First-principles data

| crystal | symmetry | system | theory | remark | dipolar ¹⁰⁵Pd hyperfine coupling constant T (A∥ = A_iso + 2T) [MHz] |
|---|---|---|---|---|---|
| wurtzite ZnO | P63mc | Pd on Zn's site, charge +1, spin 3/2, about C3v symmetry, nucleus: Pd with 4 O at 2.03 to 2.06 Å, part of the defect and with the most spin | HSE06 | transition-metal guests' couplings missed their lab check; the orbital term is left out, and may be large | 1.90 |